Computed values

Task: estimate the HSE06 on r²SCAN geometries result for an O atom (bonded to 1 In, 1 Ga and 1 Zn; 3.48 Å from the defect) at an O vacancy holding one H (charge -1; as H on metal; the missing O was bonded to 2 In and 1 Ga; nearest metals Zn at 1.7 Å, In at 2.0 Å, In at 2.5 Å, Zn at 3.0 Å and Ga at 3.5 Å) in InGaZnO$_4$ (amorphous, quench rate = 270 K/ps) (remark: such values missed their lab check; a learned potential made the glass; it may ionize in a larger cell; metals trap two of the electrons, and in HSE06 such forms are almost never as stable as charge +1; the sign means little, as η is near 1).
Answer: quadrupole coupling C_Q of ¹⁷O 3.87 MHz